First-principles data

Q: What does GGA-PBEsol give for a (100)-oriented surface of orthorhombic Ag2Au (No. 71) (7.1 Å film)?
A: The specific surface energy is 1.24 J/m^2.

Q: What does MS-B86bl give for a Zn atom occupying a Cu lattice site (site 1 of 3) in trigonal AgAl6Cu3 (No. 156) (1 in 12) (remark: doubtful: it includes the strain energy of another functional's geometry)?
A: The ΔE_sub is 1.07 eV.

Q: What does GGA-PBEsol give for Fr3Cu2AgSb2 (C2/m) (remark: doubtful)?
A: The ⟨ε_∞⟩ is 8.134 and the long-wavelength refractive index n_∞ averaged over polarisation directions is 2.852.

Task: estimate the HSE result for a Cr atom occupying a Ta lattice site in double perovskite strontium aluminum tantalate (1 in 4).
Answer: computed energy separation between the highest filled and lowest empty states 1.667 eV, total spin moment per cell 1 μB and largest single-site spin moment (m_max) 1.138 μB

Task: estimate the rVV10 result for a 2D sheet of monoclinic SnCl2 (stannous chloride) (No. 12) (2 layers) (remark: doubtful).
Answer: reciprocal of the direction-averaged inverse hole effective mass 1.705 m0

Q: What does MACE-MPA-0 (machine-learned potential) give for a (010)-oriented surface of monoclinic Fe9Ge (No. 12) (7.9 Å film)?
A: The specific surface energy is 2.27 J/m^2.

Task: estimate the GGA-PBEsol result for BaMnRuP2 (I-4m2).
Answer: computed VBM–CBM gap 0.00 eV

Task: estimate the r2SCAN+rVV10 result for a (11-20)-oriented surface of rhombohedral SSc2Si (No. 166) (5.5 Å film).
Answer: specific surface energy 1.69 J/m^2

Task: estimate the r²SCAN result for a neutral missing Te atom (next to 6 Sb) in trigonal AgSbTe2 (silver antimony telluride) (No. 164) (36-atom cell).
Answer: average nearest-neighbor outward relaxation at the defect site -0.641 angstrom and largest atomic shift in the host crystal 2.982 angstrom

Task: estimate the HSE result for a (110)-oriented surface of tetragonal CdCN2 (cadmium cyanamide) (No. 122) (13.8 Å film).
Answer: ionization potential 6.68 eV

Q: What does GGA-PBEsol give for Mg substituting for In (12-fold site) in LaFeIn5 (P4/mmm) (1 in 20) (remark: not the ground state)?
A: The ΔE_sub is 0.27 eV.

Task: estimate the HSE result for orthorhombic Ca2GeS4 (No. 70).
Answer: volume 25.1 Å³/atom

Task: estimate the GGA-PBEsol result for rhombohedral Mg2Pb3S3Se2 (No. 160) (remark: without LO-TO splitting).
Answer: top zone-centre optical mode 289 cm-1

Task: estimate the r²SCAN result for a (110)-oriented surface of tetragonal GaSc5Te4 (No. 87) (12.9 Å film).
Answer: electronic density of states near the Fermi level (within about 0.2 eV) 0.528 states/eV per atom

Task: estimate the r²SCAN result for a (110)-oriented surface of Z-phase CrNNb (10.6 Å film).
Answer: ⟨d_NN⟩ 2.046 angstrom, slab thickness d between the centres of the outermost atoms 8.916 angstrom and smallest interatomic separation 1.983 angstrom

Task: estimate the GGA-PBEsol result for cubic MgRh4Sr (No. 216).
Answer: incompressibility 144 GPa

Q: What does SevenNet-0 (machine-learned potential) give for cubic Au4PdU (No. 216)?
A: The volume is 19.9 Å³/atom.

Task: estimate the DFT-LDA result for a (010)-oriented surface of monoclinic Cd2PbSe4Zn (No. 8) (6.4 Å film).
Answer: electron affinity (EA) 3.90 eV

Q: What does r²SCAN give for an As atom occupying an O lattice site (next to 1 Ti) in Ruddlesden-Popper strontium orthotitanate (No. 139) (1 in 20)?
A: The unit-cell parameter a is 3.917 angstrom, the length of lattice vector c is 12.98 angstrom, the average distance from the dopant site to its nearest neighbor is 2.545 angstrom and the change in cell volume per atom is 4.678 %.

Q: What does r²SCAN give for a neutral Sb-on-As antisite (site 4 of 4) in Ga6PAs4Sb (Pm) (24-atom cell, from the pure elements)?
A: The formation energy is 0.80 eV.

Task: estimate the HSE result for a (100)-oriented surface of tetragonal Cd3Se4Sn (No. 121) (9.4 Å film).
Answer: computed VBM–CBM gap 0.57 eV

Q: What does GGA-PBEsol give for triclinic Mg4O8TiZr (No. 2)?
A: The formation energy is -2.90 eV per atom.

Q: What does GGA-PBEsol give for monoclinic FeSe2Tl (No. 12) (remark: not the ground state; doubtful)?
A: The smallest interatomic separation is 2.230 angstrom.

Q: What does r2SCAN+SOC give for the (311) surface of BaSr (Fd-3m) (11.5 Å film)?
A: The electronic density of states near the Fermi level (within about 0.2 eV) is 1.553 states/eV per atom.